DFT results

Formula, Symmetry, System, Method, Remark, Result
monoclinic HfO2, P2_1/c, "P substitutional on Hf, off-site P, q = -1, direction-averaged, carrier scattering not included", PBEsol (partly with r2SCAN force constants) + T-matrix and Boltzmann transport, the same calculation in r2SCAN missed its lab check on dopants that give free carriers; the defect's scattering is probably a little low; the host's anharmonic force constants fit less well than usual, lattice heat conductivity for 1 × 10¹⁷ defects per cubic centimetre at 300 K 13.1 W/m-K; lattice thermal conductivity (LTC) with 1 × 10^18 defects/cm^3 at T = 300 K 13.1 W/m-K; κ_lat(300 K) at a defect concentration of 1×10¹⁹ cm⁻³ 12.9 W/m-K; κ_L at 300 K with 1 × 10²⁰ defects/cm³ 11.1 W/m-K; lattice thermal conductivity at 300 K for a defect concentration of 1 × 10²¹ cm⁻³ 6.25 W/m-K
TiSrO3, Pm-3m, "cubic perovskite structure, in tension along [100], other stresses relaxed", HSE06 on r2SCAN geometries, "in r2SCAN the structure is unstable, or nearly so, even before it's strained; on a coarse k-mesh that may miss the band edges", band gap at the r2SCAN maximum stress 2.79 eV
VH + H⁻ channel of DEA to gaseous VH2, -, -, CCSD(T)//ωB97X-D3(BJ), not checked against measurements, 0 K thermochemical threshold energy 1.82 eV
a-In–Ga–Zn–O with cation ratio In:Ga:Zn = 2:1:1, -, "O atom (bonded to 1 In, 1 Ga and 1 Zn; 2.93 Å from the defect) at interstitial H (charge -1; as H on metal; nearest metals Zn at 1.6 Å, Zn at 1.7 Å, In at 2.6 Å, Ga at 2.9 Å and Zn at 3.2 Å)", HSE06 on r2SCAN geometries, such values missed their lab check; a learned potential made the glass; usually not the lowest form at this charge; includes a lasting rearrangement of the glass, ¹⁷O quadrupolar coupling constant C_Q -2.39 MHz
polar orthorhombic HfO2 (space group Pca2_1) with 6.25% of the cations replaced by Y and 6.25% by Nb, -, "(001) film, in-plane biaxial strain 0%, a single quasi-random Hf28Y2Nb2O64 configuration", r2SCAN+rVV10, -, average Bader charge of Y 2.25 e; average Bader charge of Hf 2.73 e; average Bader charge of Nb 2.88 e; average Bader charge of O -1.36 e
wurtzite AlN with 8.33% Zn and 8.33% Zr on the cation sublattice, -, "(0001) film, in-plane biaxial strain +1%, a single quasi-random Al40Zn4Zr4N48 configuration", r2SCAN+rVV10, -, CN_eff(N) 3.9; mean N bond length 1.922 Å
adsorbed AlHI2 on Al-terminated θ-CuAl2(001), -, -, detailed balance with unit sticking on optB88-vdW//rev-vdW-DF2, the same calculation in rev-vdW-DF2 missed its lab check on binding energies, lg(k_des/s⁻¹) at T = 200 °C -3.8; lg(k_des/s⁻¹) at T = 300 °C -0.1; lg(k_des/s⁻¹) at T = 400 °C 2.4
Si in place of one Ti atom 2.8 Å below the Si/Ti-terminated C54-TiSi2(131) surface, -, "axes a < b < c, Si relaxes off the site", rev-vdW-DF2, "this method missed its lab check on pure metals; metastable, as a structure with a displaced host atom lies lower", substitution energy of Si for Ti relative to bulk Si and bulk Ti 3.59 eV; energy of the impurity at this site relative to the same kind of site 4.6 Å deep (negative means more stable here) -0.22 eV